Computed values

- am-InGaZnO4, O atom (bonded to 1 In, 1 Ga and 2 Zn; 3.72 Å from the defect) at interstitial H (charge -1; as a hydroxyl; nearest metals Zn at 2.3 Å, Ga at 2.4 Å, Zn at 2.6 Å, Ga at 2.7 Å and Zn at 2.7 Å): r2SCAN (remark: not checked against measurements; a learned potential made the glass; the structure isn't a minimum in HSE06; it may ionize in a larger cell; metals trap two of the electrons, and in HSE06 such forms are almost never as stable as charge +1; includes a lasting rearrangement of the glass; without the cell's charged background, about 0.2 eV higher per unit of positive charge; with the core hole its sign may differ) O 1s binding energy shift without final-state effects, relative to the O average in the defect-free film -0.38 eV, initial-state ΔBE(O 1s) vs. the same atom without the defect -0.26 eV